the study of a defect (r2SCAN+rVV10, against HSE06's band edges, with one trapped carrier's self-interaction removed) gives an arsenic substitutional on selenium in monoclinic K$_{2}$SnSe$_{2}$ [P2$_{1}$/c, monoclinic] a defect's formation energy in mid-gap, under the growth that favours it of 0.41 eV.